Computed values

When Mg2SbI (R3m) is calculated with vdW-DF2, the atomic volume is 40.2 Å^3/atom.
When HfTaSi2 (Cmmm) is calculated with PBE, the atomic volume is 16.8 Å^3/atom.
When Ba2SrTi3O9 (Cmmm) (at 5 GPa) is calculated with PW91, the atomic volume is 12.4 Å^3/atom.
We ran PBEsol on GaAl2Sb3 (Cm) and found that its atomic volume is 29.1 Å^3/atom.